Computed values

GW (G0W0 from r2SCAN) run on GaAl2As3 (I-4m2, No. 119) finished: computed smallest direct gap = 2.274 eV